Simulation summary

| Crystal | Symmetry | Functional | V/N [A^3/atom] |
|---|---|---|---|
| GaTa3C2 | P6_3/mmc, no. 194 | PBEsol | 13 |